Relaxed structures from a DFT study of Mg substituting for Al at the Σ3 (112)[1-10] symmetric tilt grain boundary in CsCl-type IrAl

They can include metastable forms and reference structures, such as a clean host or a free molecule. Learned potentials proposed many of the starting structures, and made any amorphous part.

A periodic cell (Al79Ir80Mg), relaxed in r2SCAN with the first 24 atoms held:
160
Lattice="8.4672 5.1851 0 -8.4672 5.1851 0 0 0 24.7844" pbc="T T T"
Ir -2.117 1.778 0
Ir 2.117 1.778 0
Al -6.35 4.373 0
Al -2.117 4.373 0
Al 2.117 4.373 0
Al 6.35 4.373 0
Ir -2.117 6.963 0
Ir 2.117 6.963 0
Al 0 0.901 1.334
Al -4.234 6.087 1.334
Al 0 6.087 1.334
Al 4.234 6.087 1.334
Ir -4.233 3.48 1.367
Ir 0 3.48 1.367
Ir 4.233 3.48 1.367
Ir 0 8.665 1.367
Al 0 0.901 23.45
Ir -4.233 3.48 23.418
Ir 0 3.48 23.418
Ir 4.233 3.48 23.418
Al -4.234 6.087 23.45
Al 0 6.087 23.45
Al 4.234 6.087 23.45
Ir 0 8.665 23.418
Al -2.117 2.601 2.493
Al 2.117 2.601 2.493
Ir -6.351 5.201 2.523
Ir -2.117 5.201 2.523
Ir 2.116 5.201 2.523
Ir 6.35 5.201 2.522
Al -2.117 7.786 2.493
Al 2.117 7.786 2.493
Al -4.234 4.332 3.745
Al 0 4.332 3.745
Al 4.233 4.332 3.745
Al -0.001 9.517 3.745
Ir 0 1.736 3.775
Ir -4.234 6.92 3.776
Ir 0 6.92 3.776
Ir 4.233 6.921 3.775
Ir -2.117 3.461 4.975
Ir 2.117 3.46 4.976
Al -6.35 6.05 4.965
Al 2.117 6.05 4.965
Al -2.117 6.051 4.967
Al 6.351 6.05 4.964
Ir -2.117 8.647 4.974
Ir 2.116 8.645 4.976
Ir 0 0 6.192
Al -4.234 2.592 6.195
Al 0.001 2.592 6.195
Ir -4.234 5.184 6.194
Ir 0.002 5.184 6.194
Ir 4.234 5.185 6.192
Al -4.232 7.777 6.195
Al 0 7.777 6.195
Ir -2.115 1.724 7.41
Ir 2.119 1.722 7.411
Al -6.352 4.318 7.426
Al -2.116 4.318 7.419
Al 2.12 4.318 7.426
Al 6.351 4.318 7.425
Ir -2.115 6.912 7.409
Ir 2.117 6.907 7.411
Al 0.002 0.851 8.645
Ir -4.236 3.445 8.611
Ir 0.006 3.445 8.611
Ir 4.238 3.449 8.609
Al -4.233 6.04 8.648
Al 0.003 6.04 8.648
Al 4.235 6.036 8.645
Ir -0.002 8.634 8.609
Ir -2.115 5.157 9.825
Al -2.116 2.58 9.895
Al 2.114 2.586 9.895
Ir -6.351 5.166 9.865
Ir 2.121 5.166 9.865
Ir 6.352 5.17 9.858
Al -2.116 7.756 9.92
Al 2.122 7.771 9.895
Ir 0.005 1.704 11.025
Ir -4.268 6.904 11.021
Ir 0.036 6.904 11.021
Ir 4.23 6.89 11.025
Al -4.221 4.291 11.06
Al -0.013 4.291 11.059
Al 4.234 4.286 11.059
Al 0 9.471 11.059
Ir -2.123 3.325 12.392
Ir 2.102 3.406 12.393
Al -6.351 5.991 12.393
Mg -2.115 5.974 12.393
Al 2.119 5.99 12.394
Al 6.351 5.982 12.394
Ir -2.123 8.636 12.392
Ir 2.121 8.592 12.393
Al -4.221 4.29 13.727
Al -0.012 4.29 13.727
Al 4.234 4.286 13.728
Al 0 9.47 13.728
Ir 0.006 1.704 13.761
Ir -4.267 6.904 13.765
Ir 0.037 6.904 13.765
Ir 4.231 6.889 13.761
Al -2.115 2.58 14.891
Al 2.115 2.586 14.891
Ir -6.352 5.165 14.921
Ir 2.121 5.165 14.921
Ir 6.352 5.17 14.928
Al -2.115 7.756 14.866
Al 2.122 7.771 14.891
Ir -2.115 5.157 14.961
Al 0.002 0.851 16.141
Al -4.233 6.04 16.138
Al 0.003 6.04 16.138
Al 4.235 6.037 16.141
Ir -4.236 3.445 16.175
Ir 0.005 3.445 16.175
Ir 4.238 3.449 16.176
Ir -0.002 8.634 16.176
Ir -2.115 1.724 17.376
Ir 2.119 1.721 17.375
Al -6.351 4.318 17.36
Al -2.116 4.318 17.366
Al 2.12 4.318 17.36
Al 6.351 4.318 17.361
Ir -2.115 6.912 17.377
Ir 2.117 6.906 17.375
Ir 0.001 0 18.593
Al -4.233 2.592 18.591
Al 0.001 2.592 18.591
Ir -4.234 5.184 18.592
Ir 0.002 5.184 18.592
Ir 4.235 5.185 18.593
Al -4.232 7.777 18.59
Al 0 7.777 18.59
Ir -2.116 3.461 19.81
Ir 2.118 3.46 19.809
Al -6.35 6.049 19.82
Al 2.117 6.049 19.82
Al 6.351 6.05 19.82
Al -2.116 6.05 19.818
Ir -2.116 8.647 19.811
Ir 2.116 8.645 19.809
Ir 0 1.735 21.009
Al -4.234 4.331 21.04
Al 0 4.331 21.04
Al 4.233 4.331 21.04
Ir -4.233 6.92 21.009
Ir 0 6.92 21.009
Ir 4.234 6.921 21.009
Al 0 9.516 21.04
Al -2.116 2.601 22.292
Al 2.117 2.601 22.291
Ir -6.35 5.201 22.262
Ir -2.117 5.201 22.262
Ir 2.117 5.201 22.262
Ir 6.351 5.201 22.263
Al -2.117 7.786 22.291
Al 2.117 7.786 22.291

A periodic cell (Al79Ir80Mg), relaxed in r2SCAN with the first 24 atoms held:
160
Lattice="8.4672 5.1851 0 -8.4672 5.1851 0 0 0 24.7844" pbc="T T T"
Ir -2.117 1.778 0
Ir 2.117 1.778 0
Al -6.35 4.373 0
Al -2.117 4.373 0
Al 2.117 4.373 0
Al 6.35 4.373 0
Ir -2.117 6.963 0
Ir 2.117 6.963 0
Al 0 0.901 1.334
Al -4.234 6.087 1.334
Al 0 6.087 1.334
Al 4.234 6.087 1.334
Ir -4.233 3.48 1.367
Ir 0 3.48 1.367
Ir 4.233 3.48 1.367
Ir 0 8.665 1.367
Al 0 0.901 23.45
Ir -4.233 3.48 23.418
Ir 0 3.48 23.418
Ir 4.233 3.48 23.418
Al -4.234 6.087 23.45
Al 0 6.087 23.45
Al 4.234 6.087 23.45
Ir 0 8.665 23.418
Al -2.116 2.603 2.494
Al 2.117 2.603 2.494
Ir -6.351 5.203 2.522
Ir -2.117 5.203 2.523
Ir 2.116 5.203 2.522
Ir 6.35 5.202 2.522
Al -2.117 7.788 2.494
Al 2.117 7.788 2.493
Al -4.234 4.335 3.745
Al 0 4.335 3.745
Al 4.233 4.335 3.747
Al -0.001 9.52 3.745
Ir 0 1.738 3.776
Ir -4.234 6.924 3.776
Ir 0 6.923 3.776
Ir 4.233 6.924 3.774
Ir -2.117 3.466 4.973
Ir 2.116 3.465 4.976
Al -6.351 6.055 4.967
Al -2.116 6.055 4.967
Al 2.118 6.054 4.965
Al 6.35 6.054 4.965
Ir -2.117 8.65 4.976
Ir 2.117 8.651 4.973
Ir -0.001 0.003 6.193
Al -4.233 2.597 6.194
Al 0 2.596 6.196
Al 4.234 2.598 6.197
Ir -4.233 5.191 6.192
Ir 0.002 5.188 6.193
Ir 4.234 5.193 6.192
Al 0.001 7.782 6.196
Ir -2.118 1.732 7.406
Ir 2.114 1.728 7.412
Al -6.351 4.325 7.423
Al -2.114 4.325 7.423
Al 2.12 4.325 7.428
Al 6.349 4.325 7.428
Ir -2.111 6.912 7.412
Ir 2.12 6.917 7.406
Al 0.002 0.863 8.645
Ir 4.235 3.442 8.592
Ir -4.232 3.461 8.603
Ir 0.001 3.453 8.612
Al -4.232 6.045 8.645
Al 0.001 6.048 8.645
Ir 0.001 8.638 8.612
Al 4.235 6.035 8.665
Al -2.111 2.596 9.893
Al 2.134 2.607 9.913
Ir -6.355 5.178 9.861
Ir -2.109 5.178 9.861
Ir 2.089 5.197 9.85
Ir 6.382 5.197 9.851
Al -2.131 7.792 9.913
Al 2.113 7.781 9.893
Ir 0.007 1.72 11.029
Al -4.233 4.302 11.05
Ir -4.232 6.852 11.038
Ir -0.005 6.905 11.029
Ir 4.234 6.963 11.015
Al -0.004 4.298 11.062
Mg 4.234 4.31 11.101
Al 0.005 9.483 11.062
Ir -2.126 3.408 12.397
Ir 2.028 3.389 12.43
Al -6.353 5.996 12.392
Al -2.112 5.996 12.392
Al 2.115 5.988 12.379
Al 6.354 5.988 12.379
Ir -2.035 8.574 12.43
Ir 2.117 8.592 12.398
Al -4.233 4.272 13.721
Al -0.012 4.285 13.731
Ir 4.236 6.864 13.74
Al 0.013 9.469 13.731
Ir -0.007 1.697 13.765
Al 4.236 4.257 13.754
Ir -4.232 6.886 13.758
Ir 0.012 6.882 13.765
Al -2.122 2.574 14.884
Al 2.116 2.574 14.893
Ir -6.346 5.161 14.92
Ir -2.118 5.161 14.92
Ir 2.118 5.161 14.922
Ir 6.353 5.162 14.923
Al -2.112 7.759 14.893
Al 2.125 7.758 14.884
Al 0.001 0.845 16.141
Al -4.232 6.031 16.138
Al 0.003 6.03 16.141
Al 4.236 6.03 16.136
Ir -4.232 3.438 16.166
Ir -0.001 3.441 16.174
Ir 4.235 3.439 16.178
Ir 0.004 8.626 16.174
Ir -2.117 1.717 17.372
Ir 2.119 1.717 17.373
Al -6.348 4.313 17.359
Al -2.116 4.313 17.36
Al 2.117 4.314 17.36
Al 6.353 4.314 17.36
Ir -2.115 6.902 17.373
Ir 2.12 6.902 17.372
Al 0 2.587 18.59
Ir -4.233 5.178 18.588
Ir 0.001 5.179 18.59
Ir 4.235 5.178 18.59
Al -4.233 7.771 18.593
Al 0.002 7.771 18.59
Al 4.235 7.771 18.589
Ir 0.001 10.364 18.591
Ir -2.117 3.456 19.808
Ir 2.117 3.456 19.808
Al -6.35 6.045 19.82
Al -2.116 6.045 19.82
Al 2.118 6.045 19.819
Al 6.351 6.045 19.819
Ir -2.116 8.641 19.808
Ir 2.118 8.641 19.808
Ir 0 1.732 21.008
Al -4.234 4.328 21.039
Al 0 4.328 21.04
Al 4.233 4.328 21.04
Ir -4.233 6.917 21.008
Ir 0.001 6.917 21.008
Ir 4.234 6.917 21.008
Al 0 9.513 21.04
Al -2.116 2.599 22.291
Al 2.117 2.599 22.291
Ir -6.35 5.199 22.261
Ir -2.117 5.199 22.261
Ir 2.117 5.2 22.261
Ir 6.351 5.199 22.261
Al -2.116 7.784 22.291
Al 2.117 7.784 22.291

A periodic cell (Al79Ir80Mg), relaxed in r2SCAN with the first 24 atoms held:
160
Lattice="8.4672 5.1851 0 -8.4672 5.1851 0 0 0 24.7844" pbc="T T T"
Ir -2.117 1.778 0
Ir 2.117 1.778 0
Al -6.35 4.373 0
Al -2.117 4.373 0
Al 2.117 4.373 0
Al 6.35 4.373 0
Ir -2.117 6.963 0
Ir 2.117 6.963 0
Al 0 0.901 1.334
Al -4.234 6.087 1.334
Al 0 6.087 1.334
Al 4.234 6.087 1.334
Ir -4.233 3.48 1.367
Ir 0 3.48 1.367
Ir 4.233 3.48 1.367
Ir 0 8.665 1.367
Al 0 0.901 23.45
Ir -4.233 3.48 23.418
Ir 0 3.48 23.418
Ir 4.233 3.48 23.418
Al -4.234 6.087 23.45
Al 0 6.087 23.45
Al 4.234 6.087 23.45
Ir 0 8.665 23.418
Al -2.117 2.6 2.494
Al 2.117 2.6 2.494
Ir -6.351 5.199 2.522
Ir -2.117 5.2 2.522
Ir 2.116 5.2 2.522
Ir 6.35 5.201 2.52
Al -2.117 7.786 2.495
Al 2.117 7.785 2.494
Al -4.234 4.33 3.747
Al 0 4.33 3.747
Al 4.234 4.33 3.746
Al -0.001 9.515 3.746
Ir 0 1.734 3.774
Ir -4.235 6.918 3.775
Ir 0 6.918 3.775
Ir 4.233 6.919 3.774
Ir -2.117 3.458 4.975
Ir 2.118 3.456 4.974
Al -6.352 6.046 4.966
Al -2.116 6.046 4.964
Al 2.119 6.046 4.966
Al 6.351 6.047 4.966
Ir -2.117 8.647 4.972
Ir 2.116 8.641 4.974
Al 0.001 2.588 6.196
Ir -4.237 5.177 6.194
Ir 0.005 5.177 6.194
Ir 4.238 5.183 6.189
Ir 8.464 5.183 6.189
Al -4.233 7.773 6.195
Al 0 7.773 6.196
Al 4.233 7.773 6.196
Ir -2.116 1.722 7.407
Ir 2.116 1.715 7.409
Al -6.347 4.317 7.424
Al -2.116 4.316 7.427
Al 2.115 4.317 7.424
Al 6.351 4.304 7.443
Ir -2.116 6.892 7.377
Ir 2.12 6.9 7.409
Al 0.002 0.849 8.646
Ir -4.236 3.443 8.613
Ir 0.005 3.443 8.613
Ir 4.203 3.454 8.599
Al 4.235 6.034 8.646
Ir 0.034 8.639 8.599
Al -4.219 6.044 8.658
Al -0.011 6.044 8.658
Al -2.116 2.581 9.899
Al 2.117 2.58 9.896
Ir -2.115 5.127 9.876
Ir -6.352 5.165 9.867
Ir 2.122 5.165 9.867
Ir 6.352 5.213 9.869
Mg -2.115 7.765 9.897
Al 2.118 7.765 9.896
Ir 0.007 1.705 11.033
Al 4.247 4.266 11.05
Ir 4.229 6.89 11.033
Al -0.013 9.451 11.05
Al -4.239 4.277 11.058
Al 0.005 4.277 11.058
Ir -4.277 6.864 11.059
Ir 0.046 6.863 11.059
Ir -2.122 3.402 12.399
Ir 2.111 3.406 12.401
Al -6.354 5.993 12.394
Al -2.116 6.006 12.377
Al 2.123 5.992 12.394
Al 6.352 5.995 12.394
Ir -2.123 8.599 12.446
Ir 2.112 8.591 12.401
Al -4.231 4.294 13.725
Al -0.002 4.294 13.725
Al 4.233 4.292 13.727
Al 0.001 9.478 13.727
Ir 0.002 1.712 13.763
Ir -4.231 6.899 13.775
Ir 0.001 6.899 13.775
Ir 4.235 6.897 13.763
Al -2.115 2.591 14.89
Al 2.118 2.59 14.89
Ir -6.349 5.174 14.919
Ir -2.115 5.175 14.92
Ir 2.118 5.174 14.919
Ir 6.352 5.181 14.927
Al -2.115 7.775 14.899
Al 2.118 7.775 14.89
Al 0.002 0.859 16.141
Al -4.232 6.043 16.144
Al 0.002 6.043 16.144
Al 4.235 6.044 16.141
Ir -4.233 3.454 16.173
Ir 0.002 3.454 16.173
Ir 4.234 3.456 16.177
Ir 0.002 8.641 16.177
Ir -2.115 1.729 17.374
Ir 2.118 1.728 17.374
Al -6.349 4.324 17.361
Al -2.116 4.325 17.36
Al 2.118 4.324 17.361
Al 6.351 4.325 17.363
Ir -2.115 6.913 17.376
Ir 2.119 6.913 17.374
Ir 0.001 0.004 18.592
Al -4.232 2.596 18.59
Al 0.001 2.596 18.59
Al 4.234 2.597 18.591
Ir -4.233 5.189 18.591
Ir 0.001 5.189 18.591
Ir 4.234 5.189 18.592
Al 0.001 7.782 18.591
Ir -2.116 3.464 19.808
Ir 2.117 3.464 19.809
Al -6.35 6.053 19.82
Al -2.116 6.053 19.821
Al 2.117 6.053 19.82
Al 6.351 6.053 19.82
Ir -2.117 8.649 19.81
Ir 2.117 8.649 19.809
Ir 0 1.737 21.009
Al -4.234 4.333 21.041
Al 0 4.333 21.041
Al 4.233 4.333 21.041
Ir -4.234 6.922 21.008
Ir 0 6.922 21.008
Ir 4.234 6.922 21.008
Al 0 9.518 21.041
Al -2.116 2.602 22.291
Al 2.117 2.602 22.292
Ir -6.35 5.202 22.262
Ir -2.116 5.202 22.262
Ir 2.117 5.202 22.262
Ir 6.351 5.202 22.262
Al -2.117 7.787 22.292
Al 2.117 7.787 22.292

A slab (Al79Ir80Mg), relaxed in r2SCAN with the first 24 atoms held:
160
Lattice="8.4672 5.1851 0 -8.4672 5.1851 0 0 0 36.31" pbc="T T F"
Al -0.002 0.932 17.431
Ir -4.236 3.514 17.407
Ir -0.002 3.514 17.407
Ir 4.231 3.514 17.407
Al -4.236 6.117 17.431
Al -0.002 6.117 17.431
Al 4.231 6.117 17.431
Ir -0.002 8.699 17.407
Ir -2.119 1.817 18.763
Ir 2.114 1.817 18.763
Al -6.353 4.407 18.77
Al -2.119 4.407 18.77
Al 2.114 4.407 18.77
Al 6.348 4.407 18.77
Ir -2.119 7.002 18.763
Ir 2.114 7.002 18.763
Al -0.002 0.924 20.101
Ir -4.236 3.503 20.126
Ir -0.002 3.503 20.126
Ir 4.231 3.503 20.126
Al -4.236 6.109 20.101
Al -0.002 6.109 20.101
Al 4.231 6.109 20.101
Ir -0.002 8.688 20.126
Mg -2.117 5.941 6.213
Al 6.349 5.934 6.488
Al -6.337 5.975 6.507
Al 2.102 5.975 6.507
Ir 2.09 3.384 6.65
Ir -2.12 3.231 6.657
Ir -2.121 8.617 6.656
Ir 2.138 8.57 6.65
Al -4.207 4.303 7.531
Al -0.035 4.303 7.53
Al 4.212 4.302 7.522
Al 0.013 9.486 7.522
Ir 0.011 1.654 7.689
Ir 4.219 6.839 7.69
Ir -4.248 6.867 7.682
Ir 0.012 6.867 7.683
Al -2.121 2.575 8.946
Al 2.123 2.57 8.919
Ir -2.122 5.178 8.931
Al -2.12 7.751 8.901
Al 2.102 7.755 8.919
Ir -6.352 5.167 8.969
Ir 2.108 5.167 8.97
Ir 6.346 5.182 8.981
Al -0.002 0.873 10.079
Al -4.23 6.061 10.064
Al -0.012 6.061 10.065
Al 4.226 6.058 10.079
Ir -4.244 3.472 10.155
Ir 0 3.472 10.155
Ir 4.233 3.474 10.162
Ir -0.009 8.659 10.161
Al -2.121 4.343 11.322
Ir -2.122 1.744 11.382
Ir 2.114 1.737 11.374
Al -6.357 4.332 11.351
Al 2.115 4.332 11.351
Al 6.346 4.336 11.352
Ir -2.122 6.928 11.372
Ir 2.11 6.923 11.374
Ir -0.005 0.031 12.59
Al -4.238 2.621 12.554
Al -0.003 2.621 12.554
Al 4.23 2.619 12.555
Ir -4.237 5.216 12.584
Ir -0.006 5.215 12.584
Ir 4.229 5.216 12.59
Al -0.005 7.804 12.555
Ir -2.121 3.491 13.795
Ir 2.112 3.488 13.799
Al -6.353 6.077 13.802
Al -2.121 6.078 13.799
Al 2.111 6.077 13.801
Al 6.346 6.079 13.806
Ir -2.121 8.674 13.802
Ir 2.113 8.673 13.799
Ir -0.003 1.771 15
Al -4.236 4.363 15.016
Al -0.005 4.363 15.016
Al 4.23 4.363 15.019
Ir -4.237 6.955 14.999
Ir -0.004 6.955 14.999
Ir 4.229 6.956 15
Al -0.004 9.549 15.019
Ir -6.353 5.231 16.248
Ir -2.12 5.232 16.248
Ir 2.113 5.231 16.248
Al -2.12 2.635 16.269
Al 2.114 2.633 16.272
Ir 6.347 5.232 16.25
Al -2.119 7.818 16.272
Al 2.114 7.818 16.271
Al -2.119 2.627 21.269
Al 2.114 2.627 21.269
Ir -6.353 5.228 21.278
Ir -2.12 5.228 21.278
Ir 2.114 5.228 21.278
Ir 6.348 5.228 21.278
Al -2.119 7.812 21.269
Al 2.114 7.812 21.269
Ir -0.003 1.754 22.534
Al -4.237 4.35 22.512
Al -0.004 4.35 22.512
Al 4.23 4.35 22.512
Ir -4.237 6.939 22.534
Ir -0.003 6.939 22.534
Ir 4.23 6.939 22.534
Al -0.004 9.535 22.512
Ir -2.121 3.487 23.723
Ir 2.112 3.487 23.723
Al -6.354 6.07 23.748
Al -2.12 6.07 23.748
Al 2.113 6.07 23.748
Al 6.347 6.07 23.748
Ir -2.121 8.672 23.723
Ir 2.112 8.672 23.723
Ir -0.004 0.002 24.944
Ir -4.238 5.187 24.944
Ir -0.004 5.187 24.944
Ir 4.229 5.187 24.944
Al -4.237 2.6 24.966
Al -0.004 2.6 24.966
Al 4.23 2.6 24.966
Al -0.003 7.785 24.966
Ir -2.121 1.741 26.157
Ir 2.112 1.741 26.157
Al -6.354 4.329 26.24
Al -2.12 4.329 26.24
Al 2.113 4.329 26.24
Al 6.347 4.329 26.24
Ir -2.121 6.926 26.157
Ir 2.113 6.926 26.157
Al -0.003 0.839 27.388
Ir -4.237 3.436 27.351
Ir -0.004 3.436 27.351
Ir 4.23 3.436 27.351
Al -4.236 6.024 27.388
Al -0.003 6.024 27.388
Al 4.231 6.024 27.388
Ir -0.004 8.621 27.351
Ir -6.35 5.107 28.639
Ir -2.117 5.107 28.639
Ir 2.117 5.107 28.639
Ir 6.351 5.107 28.639
Al -2.119 2.564 28.804
Al 2.114 2.564 28.804
Al -2.119 7.749 28.804
Al 2.114 7.749 28.804
Ir -0.001 1.634 29.659
Ir -4.234 6.819 29.659
Ir -0.001 6.819 29.659
Ir 4.233 6.819 29.659
Al -4.233 4.23 29.813
Al 0.001 4.23 29.813
Al 4.234 4.23 29.813
Al 0.001 9.415 29.813

A slab (Al79Ir80Mg), relaxed in r2SCAN with the first 24 atoms held:
160
Lattice="8.4672 5.1851 0 -8.4672 5.1851 0 0 0 36.31" pbc="T T F"
Al -0.002 0.932 17.431
Ir -4.236 3.514 17.407
Ir -0.002 3.514 17.407
Ir 4.231 3.514 17.407
Al -4.236 6.117 17.431
Al -0.002 6.117 17.431
Al 4.231 6.117 17.431
Ir -0.002 8.699 17.407
Ir -2.119 1.817 18.763
Ir 2.114 1.817 18.763
Al -6.353 4.407 18.77
Al -2.119 4.407 18.77
Al 2.114 4.407 18.77
Al 6.348 4.407 18.77
Ir -2.119 7.002 18.763
Ir 2.114 7.002 18.763
Al -0.002 0.924 20.101
Ir -4.236 3.503 20.126
Ir -0.002 3.503 20.126
Ir 4.231 3.503 20.126
Al -4.236 6.109 20.101
Al -0.002 6.109 20.101
Al 4.231 6.109 20.101
Ir -0.002 8.688 20.126
Al -6.36 5.964 6.489
Al -2.117 5.986 6.51
Al 2.128 5.964 6.489
Al 6.349 5.977 6.471
Ir -2.119 3.366 6.636
Ir 2.122 3.378 6.646
Ir -2.119 8.603 6.575
Ir 2.106 8.563 6.646
Al -4.237 4.296 7.509
Al -0.004 4.296 7.51
Al 4.248 4.289 7.532
Al -0.022 9.474 7.533
Ir -4.257 6.835 7.632
Ir 0.022 6.834 7.632
Ir 0.006 1.665 7.666
Ir 4.226 6.85 7.666
Al -2.121 2.576 8.915
Al 2.114 2.579 8.92
Ir 6.346 5.209 8.95
Mg -2.12 7.763 8.918
Al 2.112 7.765 8.92
Ir -2.122 5.135 8.954
Ir -6.349 5.18 8.958
Ir 2.106 5.18 8.957
Al -0.001 0.882 10.068
Al -4.225 6.076 10.054
Al -0.018 6.076 10.054
Al 4.226 6.068 10.068
Ir -4.241 3.475 10.154
Ir -0.002 3.475 10.154
Ir 4.194 3.493 10.171
Ir 0.03 8.678 10.172
Al -6.35 4.338 11.349
Al -2.121 4.334 11.347
Al 2.109 4.338 11.349
Al 6.347 4.324 11.329
Ir -2.121 1.741 11.372
Ir 2.111 1.738 11.373
Ir -2.122 6.912 11.405
Ir 2.113 6.923 11.373
Ir -0.008 0.034 12.591
Al -4.238 2.619 12.552
Al -0.003 2.619 12.552
Al 4.23 2.619 12.554
Ir -4.243 5.213 12.587
Ir 0 5.212 12.587
Ir 4.232 5.219 12.591
Al -0.005 7.804 12.554
Ir -2.121 3.487 13.799
Ir 2.114 3.486 13.8
Al -6.355 6.077 13.801
Al -2.121 6.077 13.803
Al 2.114 6.077 13.801
Al 6.346 6.077 13.8
Ir -2.121 8.677 13.802
Ir 2.111 8.671 13.8
Ir -0.004 1.772 15.001
Al -4.238 4.363 15.015
Al -0.003 4.363 15.015
Al 4.231 4.364 15.017
Ir -4.238 6.955 15.001
Ir -0.003 6.955 15.001
Ir 4.23 6.957 15.001
Al -0.004 9.549 15.017
Ir -6.353 5.231 16.249
Ir -2.12 5.231 16.249
Ir 2.114 5.231 16.249
Al -2.119 2.633 16.271
Al 2.114 2.633 16.27
Ir 6.348 5.232 16.251
Al -2.119 7.819 16.27
Al 2.114 7.818 16.27
Al -2.119 2.627 21.269
Al 2.114 2.626 21.269
Ir -6.353 5.228 21.278
Ir -2.12 5.228 21.278
Ir 2.114 5.228 21.279
Ir 6.348 5.228 21.278
Al -2.119 7.812 21.269
Al 2.114 7.811 21.269
Ir -0.004 1.754 22.534
Al -4.237 4.35 22.512
Al -0.004 4.35 22.512
Al 4.23 4.35 22.512
Ir -4.237 6.939 22.534
Ir -0.003 6.939 22.534
Ir 4.23 6.939 22.534
Al -0.004 9.535 22.512
Ir -2.121 3.487 23.723
Ir 2.112 3.487 23.723
Al -6.354 6.07 23.748
Al -2.12 6.07 23.748
Al 2.113 6.07 23.748
Al 6.347 6.07 23.748
Ir -2.121 8.672 23.723
Ir 2.112 8.672 23.723
Ir -4.238 5.186 24.944
Ir -0.004 5.186 24.944
Ir 4.229 5.186 24.944
Ir 8.463 5.186 24.944
Al -4.237 2.6 24.966
Al -0.004 2.6 24.966
Al 4.23 2.6 24.966
Al -0.003 7.785 24.966
Ir -2.121 1.741 26.157
Ir 2.113 1.741 26.157
Al -6.354 4.329 26.24
Al -2.12 4.329 26.24
Al 2.113 4.329 26.24
Al 6.347 4.329 26.24
Ir -2.121 6.926 26.157
Ir 2.112 6.926 26.157
Al -0.003 0.839 27.388
Ir -4.237 3.436 27.351
Ir -0.004 3.436 27.351
Ir 4.23 3.436 27.351
Al -4.236 6.024 27.388
Al -0.003 6.024 27.388
Al 4.231 6.024 27.388
Ir -0.004 8.621 27.351
Ir -6.35 5.107 28.639
Ir -2.117 5.107 28.639
Ir 2.117 5.107 28.639
Ir 6.351 5.107 28.639
Al -2.119 2.563 28.804
Al 2.114 2.563 28.804
Al -2.119 7.748 28.804
Al 2.114 7.748 28.804
Ir -0.001 1.634 29.66
Ir -4.234 6.819 29.66
Ir -0.001 6.819 29.66
Ir 4.233 6.819 29.66
Al -4.233 4.229 29.813
Al 0.001 4.229 29.813
Al 4.234 4.229 29.813
Al 0.001 9.415 29.813
